{"formula": "ZrSi₃O₈", "sg": "P3, trigonal", "xc": "PBEsol", "E_form [eV per atom]": -2.95}
{"formula": "SnZnO₂", "sg": "P4mm, tetragonal", "case": "at 2 GPa", "xc": "SevenNet-l3i5+D3(BJ) (machine-learned potential)", "V/N [Å3/atom]": 15.2}
{"formula": "Sc₂AlN₃", "sg": "Immm, orthorhombic", "case": "+1% biaxial strain in the (001) plane, other dimensions held", "xc": "HSE06", "calculated bandgap [eV]": 1.63}
{"formula": "TaMoSn2S8", "sg": "Pmm2", "case": "+0.5% biaxial strain in the (010) plane", "xc": "PBE+D3(BJ)", "V/N [Å3/atom]": 20.7}
{"formula": "α-alumina", "sg": "R3̄c, rhombohedral", "experiment": "static permittivity = 9.4 (alumina substrate ceramic)", "xc": "PBEsol", "static relative permittivity": 10.2}
{"formula": "Fe₃Co₂Mn", "sg": "P3̄m1, trigonal", "case": "+0.5% biaxial strain in the (0001) plane", "xc": "PET-OMat-S (machine-learned potential)", "strain energy [meV per atom]": 0.676, "mean in-plane stress (negative in compression) [GPa]": 1.979}
{"formula": "ScPb₂PS₆", "sg": "Fm3̄m, cubic", "xc": "PBEsol", "electronic DOS in a window of about ±0.2 eV centered on the Fermi energy [states/eV per atom]": 0.461}
{"formula": "Ag5In4Sn", "sg": "Cm", "case": "-1% biaxial strain in the (010) plane", "xc": "PBEsol", "electronic DOS in a window of about ±0.2 eV centered on the Fermi energy [states/eV per atom]": 0.337, "mean in-plane stress (negative in compression) [GPa]": -0.539}
{"formula": "TiVO₄", "sg": "C2/c, monoclinic", "xc": "r2SCAN", "electronic DOS in a window of about ±0.4 eV centered on the Fermi energy [states/eV per atom]": 0.306, "degree of spin polarisation around EF [%]": 99.35, "largest local spin magnetic moment μ_spin [Bohr magnetons]": 0.986}
{"formula": "Zn₂FeO₃F", "sg": "R3̄c, rhombohedral", "xc": "PBE+U", "E_form [eV per atom]": -1.73}
{"formula": "AgCu₂I₃", "sg": "I4̄m2, tetragonal", "xc": "WC", "hole effective mass (harmonic mean over directions) [m₀]": 0.363}
{"formula": "Cs₂LiSbI₆", "sg": "Fm3̄m, cubic", "case": "at 3 GPa", "xc": "r2SCAN", "V/N [Å3/atom]": 37.7}
{"formula": "LiTi₈O₁₃", "sg": "R3̄, rhombohedral", "case": "at 8 GPa", "xc": "PBEsol", "length of lattice vector a [Å]": 7.549, "lattice parameter c [Å]": 13.74, "ρ [g cm⁻³]": 4.392, "average nearest-neighbor distance [Å]": 1.951, "shortest Li–neighbor distance in the first coordination shell [Å]": 2.707, "distance from Li to its farthest first-shell neighbor [Å]": 3.404}
{"formula": "CoCu₂Al₃", "sg": "Fmm2, orthorhombic", "case": "at 10 GPa", "xc": "PBEsol", "V/N [Å3/atom]": 12.4}
{"formula": "Rh₃Co₇", "sg": "P3m1, trigonal", "xc": "PBEsol", "V/N [Å3/atom]": 11.5}
{"formula": "fluorite-type tin dioxide", "sg": "Fm3̄m, cubic", "case": "on the lattice of ZrO2", "experiment": "unstrained SnO2 (P42/mnm): Young's modulus = 263 GPa (298 K); unstrained SnO2 (rutile, P42/mnm): shear modulus = 101.8 GPa", "xc": "PBEsol", "Hill-averaged shear modulus GH [GPa]": 66.49, "Hill Young's modulus EH [GPa]": 181.3, "second-order elastic constant C11 [GPa]": 526.2, "second-order elastic constant C12 [GPa]": 68.56, "second-order elastic constant C44 [GPa]": 19.02}